Computed values

| formula | symmetry | functional | calculated band gap [eV] | experiment |
|---|---|---|---|---|
| RbCuThS3 | Cmcm | DFT (r2SCAN) | 2.28 | - |
| α-triphosphorus pentanitride | C2/c | hybrid DFT (HSE06) | 5.06 | P3N5 (amorphous): optical gap 5.1 eV (film, approximate value) |
| RbLi3BeO3 | Aem2 | hybrid DFT (HSE06) | 6.07 | - |
| Cs2AgCuBr6 | I4/mmm | DD-r²SCANH with spin-orbit coupling | 0.39 | - |